First-principles data

rhombohedral LuAP (space group No. 167) by r2SCAN => V/N 9.9 Å³/atom
yavapaiite-type BaTi(PO4)2, valence-band holes by r²SCAN with spin–orbit coupling => absolute Seebeck coefficient S(T = 300 K) at doping level N = 1e+18 cm⁻³ 688 μV K⁻¹, absolute Seebeck coefficient S(T = 300 K) at doping level N = 1e+19 cm⁻³ 490 μV K⁻¹, absolute Seebeck coefficient S(T = 300 K) at doping level N = 1e+20 cm⁻³ 294 μV K⁻¹, absolute Seebeck coefficient S(T = 300 K) at doping level N = 1e+21 cm⁻³ 116 μV K⁻¹
orthorhombic La2Ru3Ge5 (space group No. 72), negative charge carriers (e⁻) by r²SCAN with spin–orbit coupling (remark: The undoped crystal's own electrons and holes change the coefficient by 10 μV/K or more up to 10²¹ per cm³ at 300 K, up to 10²¹ at 600 K and up to 10²¹ at 900 K, and the second set's often at heavier doping and lower temperature too. Those values, of which some even have their sign reversed, hang on the overlap, and on giving electrons and holes the same relaxation time. HSE06 gives these bands no gap) => absolute Seebeck coefficient S(T = 600 K) at doping level N = 1e+18 cm⁻³ 5 μV K⁻¹, absolute Seebeck coefficient S(T = 600 K) at doping level N = 1e+19 cm⁻³ 4 μV K⁻¹, absolute Seebeck coefficient S(T = 600 K) at doping level N = 1e+20 cm⁻³ 1 μV K⁻¹, absolute Seebeck coefficient S(T = 600 K) at doping level N = 1e+21 cm⁻³ -24 μV K⁻¹
monoclinic NaYMgWO6 (space group No. 4), valence-band holes by r²SCAN with spin–orbit coupling (remark: The holes are so heavy that they may hop rather than move in bands, which the calculation assumes) => peak relaxation-time-normalized power factor at 300 K 9.0 ×10¹⁰ W/(m K² s), peak relaxation-time-normalized power factor at 600 K 10 ×10¹⁰ W/(m K² s), peak relaxation-time-normalized power factor at 900 K 9.9 ×10¹⁰ W/(m K² s)